Relaxed structures from a DFT study of SiF4 adsorbed on bare TiN(111), ending in Ti

They can include metastable forms and reference structures, such as a clean host or a free molecule. Learned potentials proposed many of the starting structures, and made any amorphous part.

A slab (F4N36O12SiTi48, net moment 8.8 μB), relaxed in r2SCAN+rVV10 with the first 48 atoms held:
101
Lattice="10.3475 0 0 -5.1737 8.9612 0 0 0 25" pbc="T T F"
O 1.725 0 5
O 6.898 0 5
O -0.862 1.494 5
O 4.311 1.494 5
O 1.725 2.987 5
O 6.898 2.987 5
O -0.862 4.481 5
O 4.311 4.481 5
O -3.449 5.974 5
O 1.725 5.974 5
O -0.862 7.468 5
O 4.311 7.468 5
Ti 3.449 0 5.95
Ti 8.623 0 5.95
Ti 0.862 1.494 5.95
Ti 6.036 1.494 5.95
Ti -1.725 2.987 5.95
Ti 3.449 2.987 5.95
Ti 0.862 4.481 5.95
Ti 6.036 4.481 5.95
Ti -1.725 5.974 5.95
Ti 3.449 5.974 5.95
Ti -4.311 7.468 5.95
Ti 0.862 7.468 5.95
N 0 0 7.17
N 5.174 0 7.17
N 2.587 1.494 7.17
N 7.761 1.494 7.17
N 0 2.987 7.17
N 5.174 2.987 7.17
N -2.587 4.481 7.17
N 2.587 4.481 7.17
N 0 5.974 7.17
N 5.174 5.974 7.17
N -2.587 7.468 7.17
N 2.587 7.468 7.17
Ti 1.725 0 8.389
Ti 6.898 0 8.389
Ti -0.862 1.494 8.389
Ti 4.311 1.494 8.389
Ti 1.725 2.987 8.389
Ti 6.898 2.987 8.389
Ti -0.862 4.481 8.389
Ti 4.311 4.481 8.389
Ti -3.449 5.974 8.389
Ti 1.725 5.974 8.389
Ti -0.862 7.468 8.389
Ti 4.311 7.468 8.389
N 3.45 0.003 9.63
N 8.625 0.005 9.627
N 0.864 1.497 9.634
N 6.035 1.497 9.627
N -1.719 2.991 9.627
N 3.45 2.99 9.628
N 0.863 4.481 9.627
N 6.038 4.486 9.63
N -1.723 5.976 9.627
N 3.452 5.978 9.628
N -4.31 7.47 9.63
N 0.862 7.472 9.63
Ti 5.167 0.007 10.872
Ti 2.595 1.5 10.87
Ti 7.761 1.497 10.861
Ti 0.002 2.985 10.876
Ti 5.17 2.986 10.864
Ti -2.584 4.478 10.863
Ti 2.587 4.485 10.864
Ti 0.003 5.972 10.863
Ti 5.173 5.984 10.874
Ti -2.582 7.456 10.867
Ti 2.589 7.47 10.86
Ti 5.169 8.96 10.87
N 1.724 0.006 12.038
N 6.9 0.002 12.074
N -0.85 1.5 12.086
N 4.317 1.504 12.111
N 1.72 2.983 12.088
N 6.902 2.992 12.073
N -0.857 4.482 12.087
N 4.315 4.484 12.078
N -3.445 5.982 12.091
N 1.726 5.978 12.073
N -0.862 7.472 12.088
N 4.309 7.474 12.103
Ti 8.611 0.024 13.197
Ti 6.064 1.513 13.193
Ti -1.724 2.991 13.213
Ti 3.451 3.019 13.201
Ti 0.873 4.495 13.212
Ti 6.051 4.483 13.204
Ti -1.712 5.975 13.211
Ti 3.437 5.975 13.196
Ti -4.277 7.499 13.243
Ti 0.871 7.466 13.203
Ti -1.757 8.951 13.228
Ti 0.871 1.489 13.27
F 3.483 0.581 15.249
F 5.633 7.713 15.302
Si -3.228 8.653 15.357
F 1.092 1.129 15.481
F -2.908 8.183 16.832

A slab (F4N36O12SiTi48, net moment 7.2 μB), relaxed in r2SCAN+rVV10 with the first 48 atoms held:
101
Lattice="10.3475 0 0 -5.1737 8.9612 0 0 0 25" pbc="T T F"
O 1.725 0 5
O 6.898 0 5
O -0.862 1.494 5
O 4.311 1.494 5
O 1.725 2.987 5
O 6.898 2.987 5
O -0.862 4.481 5
O 4.311 4.481 5
O -3.449 5.974 5
O 1.725 5.974 5
O -0.862 7.468 5
O 4.311 7.468 5
Ti 3.449 0 5.95
Ti 8.623 0 5.95
Ti 0.862 1.494 5.95
Ti 6.036 1.494 5.95
Ti -1.725 2.987 5.95
Ti 3.449 2.987 5.95
Ti 0.862 4.481 5.95
Ti 6.036 4.481 5.95
Ti -1.725 5.974 5.95
Ti 3.449 5.974 5.95
Ti -4.311 7.468 5.95
Ti 0.862 7.468 5.95
N 0 0 7.17
N 5.174 0 7.17
N 2.587 1.494 7.17
N 7.761 1.494 7.17
N 0 2.987 7.17
N 5.174 2.987 7.17
N -2.587 4.481 7.17
N 2.587 4.481 7.17
N 0 5.974 7.17
N 5.174 5.974 7.17
N -2.587 7.468 7.17
N 2.587 7.468 7.17
Ti 1.725 0 8.389
Ti 6.898 0 8.389
Ti -0.862 1.494 8.389
Ti 4.311 1.494 8.389
Ti 1.725 2.987 8.389
Ti 6.898 2.987 8.389
Ti -0.862 4.481 8.389
Ti 4.311 4.481 8.389
Ti -3.449 5.974 8.389
Ti 1.725 5.974 8.389
Ti -0.862 7.468 8.389
Ti 4.311 7.468 8.389
N 3.449 0.004 9.627
N 8.623 0 9.627
N 0.866 1.5 9.629
N 6.038 1.499 9.627
N -1.721 2.991 9.628
N 3.447 2.994 9.633
N 0.86 4.485 9.631
N 6.035 4.48 9.627
N -1.721 5.975 9.629
N 3.45 5.977 9.629
N -4.307 7.471 9.625
N 0.864 7.468 9.627
Ti -0.001 0.005 10.857
Ti 2.591 1.494 10.867
Ti 7.76 1.493 10.862
Ti 0.004 2.989 10.876
Ti 5.16 2.991 10.874
Ti 2.577 4.492 10.861
Ti 7.759 4.481 10.861
Ti 0.001 5.97 10.877
Ti 5.172 5.97 10.864
Ti -2.578 7.472 10.864
Ti 2.589 7.468 10.87
Ti -0.001 8.959 10.857
N 1.731 0.003 12.089
N 6.905 0.005 12.076
N 4.321 1.475 12.089
N 9.474 1.504 12.065
N 1.722 2.997 12.111
N 6.901 2.996 12.077
N -0.861 4.487 12.087
N 4.315 4.506 12.077
N -3.448 5.971 12.074
N 1.728 5.979 12.104
N -0.858 7.459 12.067
N 4.311 7.472 12.075
Ti 3.471 0.013 13.216
Ti 8.649 0.024 13.201
Ti 0.849 1.479 13.211
Ti 6.065 1.504 13.203
Ti -1.716 2.997 13.205
Ti 3.458 3.024 13.205
Ti 6.042 4.474 13.221
Ti -1.733 5.992 13.206
Ti 3.473 5.987 13.239
Ti 0.839 7.504 13.192
Ti 6.036 7.457 13.188
Ti 0.853 4.492 13.272
F 2.55 1.389 14.444
Si 2.856 4.32 15.314
F 1.185 4.525 15.448
F 3.233 5.941 15.437
F 3.163 3.787 16.774

A slab (F4N36O12SiTi48, net moment 4.7 μB), relaxed in rev-vdW-DF2 with the first 48 atoms held:
101
Lattice="10.362 0 0 -5.181 8.9737 0 0 0 25.035" pbc="T T F"
O 1.727 0 5.007
O 6.908 0 5.007
O -0.863 1.496 5.007
O 4.317 1.496 5.007
O 1.727 2.991 5.007
O 6.908 2.991 5.007
O -0.863 4.487 5.007
O 4.317 4.487 5.007
O -3.454 5.982 5.007
O 1.727 5.982 5.007
O -0.863 7.479 5.007
O 4.317 7.479 5.007
Ti 3.454 0 5.958
Ti 8.635 0 5.958
Ti 0.863 1.496 5.958
Ti 6.045 1.496 5.958
Ti -1.727 2.991 5.958
Ti 3.454 2.991 5.958
Ti 0.863 4.487 5.958
Ti 6.045 4.487 5.958
Ti -1.727 5.982 5.958
Ti 3.454 5.982 5.958
Ti -4.317 7.479 5.958
Ti 0.863 7.479 5.958
N 0 0 7.18
N 5.181 0 7.18
N 2.591 1.496 7.18
N 7.772 1.496 7.18
N 0 2.991 7.18
N 5.181 2.991 7.18
N -2.591 4.487 7.18
N 2.591 4.487 7.18
N 0 5.982 7.18
N 5.181 5.982 7.18
N -2.591 7.479 7.18
N 2.591 7.479 7.18
Ti 1.727 0 8.401
Ti 6.908 0 8.401
Ti -0.863 1.496 8.401
Ti 4.317 1.496 8.401
Ti 1.727 2.991 8.401
Ti 6.908 2.991 8.401
Ti -0.863 4.487 8.401
Ti 4.317 4.487 8.401
Ti -3.454 5.982 8.401
Ti 1.727 5.982 8.401
Ti -0.863 7.479 8.401
Ti 4.317 7.479 8.401
N 3.452 0.002 9.641
N 8.634 0.005 9.643
N 0.858 1.498 9.646
N 6.046 1.499 9.639
N -1.725 2.994 9.642
N 3.454 2.992 9.642
N 0.866 4.484 9.642
N 6.05 4.498 9.638
N -1.724 5.986 9.639
N 3.457 5.981 9.64
N -4.317 7.486 9.643
N 0.868 7.476 9.639
Ti 10.355 0.004 10.892
Ti 2.573 1.499 10.88
Ti 7.767 1.498 10.883
Ti -0.004 2.986 10.893
Ti 5.189 3.004 10.867
Ti -2.584 4.496 10.878
Ti 2.596 4.481 10.883
Ti -0.001 5.981 10.879
Ti 5.183 5.991 10.884
Ti -2.587 7.477 10.884
Ti 2.595 7.471 10.876
Ti 0.007 8.966 10.867
N 4.323 1.515 12.037
N 1.719 0.007 12.095
N 6.903 0.003 12.105
N -0.86 1.498 12.129
N 1.731 2.984 12.126
N 6.902 2.993 12.105
N -0.859 4.491 12.118
N 4.324 4.48 12.106
N -3.446 5.997 12.114
N 1.731 5.982 12.105
N -0.86 7.482 12.117
N 4.318 7.483 12.129
Ti 3.46 0.041 13.228
Ti 8.604 0.013 13.201
Ti 6.006 1.502 13.247
Ti 3.485 2.973 13.243
Ti 8.617 3.005 13.208
Ti 0.878 4.493 13.211
Ti 6.063 4.507 13.194
Ti -1.707 6.001 13.217
Ti 3.458 5.967 13.208
Ti -4.307 7.486 13.25
Ti 0.875 7.472 13.206
Ti 0.871 1.506 13.286
F 4.432 1.628 14.58
Si -3.148 8.854 15.373
F 0.964 1.212 15.487
F -4.358 7.677 15.471
F -2.539 8.856 16.85

A slab (F4N36O12SiTi48, net moment 4.7 μB), relaxed in vdW-DF2 with the first 48 atoms held:
101
Lattice="10.6041 0 0 -5.3021 9.1834 0 0 0 25.62" pbc="T T F"
O 1.768 0 5.124
O 7.069 0 5.124
O -0.883 1.531 5.124
O 4.418 1.531 5.124
O 1.768 3.061 5.124
O 7.069 3.061 5.124
O -0.883 4.592 5.124
O 4.418 4.592 5.124
O -3.535 6.122 5.124
O 1.768 6.122 5.124
O -0.883 7.653 5.124
O 4.418 7.653 5.124
Ti 3.534 0 6.098
Ti 8.837 0 6.098
Ti 0.883 1.531 6.098
Ti 6.186 1.531 6.098
Ti -1.768 3.061 6.098
Ti 3.534 3.061 6.098
Ti 0.883 4.592 6.098
Ti 6.186 4.592 6.098
Ti -1.768 6.122 6.098
Ti 3.534 6.122 6.098
Ti -4.418 7.653 6.098
Ti 0.883 7.653 6.098
N 0 0 7.348
N 5.302 0 7.348
N 2.651 1.531 7.348
N 7.953 1.531 7.348
N 0 3.061 7.348
N 5.302 3.061 7.348
N -2.651 4.592 7.348
N 2.651 4.592 7.348
N 0 6.122 7.348
N 5.302 6.122 7.348
N -2.651 7.653 7.348
N 2.651 7.653 7.348
Ti 1.768 0 8.597
Ti 7.069 0 8.597
Ti -0.883 1.531 8.597
Ti 4.418 1.531 8.597
Ti 1.768 3.061 8.597
Ti 7.069 3.061 8.597
Ti -0.883 4.592 8.597
Ti 4.418 4.592 8.597
Ti -3.535 6.122 8.597
Ti 1.768 6.122 8.597
Ti -0.883 7.653 8.597
Ti 4.418 7.653 8.597
N 3.532 0.001 9.866
N 8.838 0.005 9.866
N 0.881 1.532 9.872
N 6.186 1.532 9.86
N -1.765 3.063 9.862
N 3.534 3.059 9.865
N 0.886 4.589 9.862
N 6.189 4.599 9.86
N -1.766 6.127 9.862
N 3.537 6.121 9.86
N -4.418 7.66 9.867
N 0.887 7.653 9.861
Ti 2.632 1.528 11.145
Ti 7.944 1.535 11.133
Ti -0.006 3.054 11.143
Ti 5.307 3.067 11.121
Ti -2.644 4.599 11.123
Ti 2.657 4.585 11.132
Ti -0.001 6.121 11.125
Ti 5.302 6.131 11.131
Ti 2.656 7.644 11.123
Ti -2.651 7.655 11.143
Ti 0.006 9.176 11.123
Ti 0 0.005 11.153
N 4.42 1.546 12.321
N 1.758 0.004 12.398
N 7.065 0.002 12.38
N -0.88 1.533 12.408
N 1.769 3.056 12.403
N 7.062 3.061 12.384
N -0.879 4.594 12.394
N 4.424 4.585 12.382
N -3.526 6.136 12.393
N 1.771 6.123 12.383
N -0.882 7.654 12.398
N 4.419 7.658 12.408
Ti 8.795 0.015 13.503
Ti 8.816 3.072 13.515
Ti 0.899 4.598 13.514
Ti 6.209 4.619 13.491
Ti -1.737 6.128 13.518
Ti 3.537 6.104 13.515
Ti 0.895 7.648 13.512
Ti 3.551 0.034 13.56
Ti 6.157 1.536 13.569
Ti 0.883 1.562 13.61
Ti 3.562 3.059 13.557
Ti 6.181 7.644 13.57
F 4.573 1.765 14.925
F 1.066 1.216 15.806
F -4.346 7.875 15.785
Si -3.105 9.07 15.789
F -2.648 9.068 17.337

A slab (F4N36O12SiTi48, net moment 3.9 μB), relaxed in rev-vdW-DF2 with the first 48 atoms held:
101
Lattice="10.362 0 0 -5.181 8.9737 0 0 0 25.035" pbc="T T F"
O 1.727 0 5.007
O 6.908 0 5.007
O -0.863 1.496 5.007
O 4.317 1.496 5.007
O 1.727 2.991 5.007
O 6.908 2.991 5.007
O -0.863 4.487 5.007
O 4.317 4.487 5.007
O -3.454 5.982 5.007
O 1.727 5.982 5.007
O -0.863 7.479 5.007
O 4.317 7.479 5.007
Ti 3.454 0 5.958
Ti 8.635 0 5.958
Ti 0.863 1.496 5.958
Ti 6.045 1.496 5.958
Ti -1.727 2.991 5.958
Ti 3.454 2.991 5.958
Ti 0.863 4.487 5.958
Ti 6.045 4.487 5.958
Ti -1.727 5.982 5.958
Ti 3.454 5.982 5.958
Ti -4.317 7.479 5.958
Ti 0.863 7.479 5.958
N 0 0 7.18
N 5.181 0 7.18
N 2.591 1.496 7.18
N 7.772 1.496 7.18
N 0 2.991 7.18
N 5.181 2.991 7.18
N -2.591 4.487 7.18
N 2.591 4.487 7.18
N 0 5.982 7.18
N 5.181 5.982 7.18
N -2.591 7.479 7.18
N 2.591 7.479 7.18
Ti 1.727 0 8.401
Ti 6.908 0 8.401
Ti -0.863 1.496 8.401
Ti 4.317 1.496 8.401
Ti 1.727 2.991 8.401
Ti 6.908 2.991 8.401
Ti -0.863 4.487 8.401
Ti 4.317 4.487 8.401
Ti -3.454 5.982 8.401
Ti 1.727 5.982 8.401
Ti -0.863 7.479 8.401
Ti 4.317 7.479 8.401
N 3.456 0.003 9.638
N 0.863 1.493 9.645
N 6.048 1.494 9.633
N -1.722 2.992 9.634
N 3.451 2.995 9.637
N 0.864 4.488 9.638
N 6.041 4.495 9.633
N -1.727 5.99 9.637
N 3.452 5.987 9.642
N -4.316 7.487 9.645
N 0.868 7.479 9.642
N 3.462 8.97 9.642
Ti 5.185 0.002 10.877
Ti 2.588 1.499 10.878
Ti 7.772 1.491 10.869
Ti 0 2.987 10.878
Ti 5.183 2.985 10.861
Ti -2.587 4.488 10.86
Ti 2.589 4.494 10.885
Ti -0.002 5.984 10.874
Ti 5.172 6.008 10.87
Ti -2.596 7.479 10.886
Ti 2.589 7.473 10.891
Ti -5.176 8.972 10.904
N 6.898 0.003 12.098
N -0.866 1.507 12.12
N 4.321 1.501 12.1
N 1.735 3.005 12.102
N 6.921 2.968 12.086
N -0.859 4.495 12.098
N 4.301 4.501 12.086
N -3.45 5.995 12.098
N 1.731 5.984 12.119
N -0.859 7.478 12.103
N -3.452 8.972 12.129
N 4.327 7.476 12.165
Ti 6.038 4.493 13.12
Ti 3.481 0.007 13.2
Ti 8.631 0.031 13.222
Ti 0.873 1.507 13.234
Ti 6.057 1.496 13.207
Ti -1.739 3.031 13.2
Ti 3.455 2.989 13.211
Ti 0.861 4.484 13.205
Ti -1.725 5.984 13.214
Ti 0.869 7.488 13.21
Ti 3.459 5.953 13.29
Ti -4.274 7.475 13.321
F 10.272 0.113 14.481
Si 5.413 5.477 15.317
F 3.797 6.139 15.391
F 6.134 7.013 15.502
F 5.51 4.923 16.818

A slab (F4N36O12SiTi48, net moment 3.6 μB), relaxed in vdW-DF2 with the first 48 atoms held:
101
Lattice="10.6041 0 0 -5.3021 9.1834 0 0 0 25.62" pbc="T T F"
O 1.768 0 5.124
O 7.069 0 5.124
O -0.883 1.531 5.124
O 4.418 1.531 5.124
O 1.768 3.061 5.124
O 7.069 3.061 5.124
O -0.883 4.592 5.124
O 4.418 4.592 5.124
O -3.535 6.122 5.124
O 1.768 6.122 5.124
O -0.883 7.653 5.124
O 4.418 7.653 5.124
Ti 3.534 0 6.098
Ti 8.837 0 6.098
Ti 0.883 1.531 6.098
Ti 6.186 1.531 6.098
Ti -1.768 3.061 6.098
Ti 3.534 3.061 6.098
Ti 0.883 4.592 6.098
Ti 6.186 4.592 6.098
Ti -1.768 6.122 6.098
Ti 3.534 6.122 6.098
Ti -4.418 7.653 6.098
Ti 0.883 7.653 6.098
N 0 0 7.348
N 5.302 0 7.348
N 2.651 1.531 7.348
N 7.953 1.531 7.348
N 0 3.061 7.348
N 5.302 3.061 7.348
N -2.651 4.592 7.348
N 2.651 4.592 7.348
N 0 6.122 7.348
N 5.302 6.122 7.348
N -2.651 7.653 7.348
N 2.651 7.653 7.348
Ti 1.768 0 8.597
Ti 7.069 0 8.597
Ti -0.883 1.531 8.597
Ti 4.418 1.531 8.597
Ti 1.768 3.061 8.597
Ti 7.069 3.061 8.597
Ti -0.883 4.592 8.597
Ti 4.418 4.592 8.597
Ti -3.535 6.122 8.597
Ti 1.768 6.122 8.597
Ti -0.883 7.653 8.597
Ti 4.418 7.653 8.597
N 3.535 0.001 9.859
N 0.883 1.526 9.867
N 6.187 1.53 9.855
N -1.764 3.063 9.855
N 3.532 3.064 9.858
N 0.886 4.593 9.858
N 6.182 4.601 9.858
N -1.768 6.129 9.858
N 3.534 6.127 9.867
N -4.42 7.66 9.871
N 0.888 7.653 9.862
N 3.542 9.18 9.866
Ti 5.307 0.001 11.127
Ti 2.65 1.534 11.121
Ti 7.952 1.53 11.116
Ti 0 3.055 11.124
Ti 5.304 3.056 11.113
Ti -2.651 4.596 11.113
Ti 2.656 4.598 11.141
Ti -0.003 6.122 11.12
Ti 5.29 6.15 11.128
Ti -2.663 7.649 11.137
Ti 2.647 7.648 11.139
Ti -5.298 9.181 11.164
N 7.057 0.002 12.373
N -0.886 1.54 12.402
N 4.421 1.533 12.379
N 7.079 3.04 12.376
N 1.776 3.075 12.374
N -0.878 4.598 12.375
N 4.404 4.605 12.383
N -3.532 6.129 12.391
N 1.77 6.124 12.394
N -0.878 7.652 12.378
N -3.538 9.182 12.412
N 4.427 7.654 12.453
Ti 6.181 4.595 13.443
Ti 3.558 0.002 13.501
Ti 8.81 0.034 13.532
Ti 6.199 1.523 13.513
Ti 0.903 1.563 13.549
Ti 3.525 3.045 13.514
Ti -1.772 3.098 13.5
Ti 0.882 4.587 13.509
Ti -1.751 6.129 13.518
Ti 0.891 7.661 13.518
Ti 3.522 6.097 13.606
Ti -4.349 7.639 13.653
F 10.52 0.107 14.781
Si 5.564 5.556 15.703
F 3.912 6.203 15.729
F 6.254 7.14 15.837
F 5.654 5.067 17.241
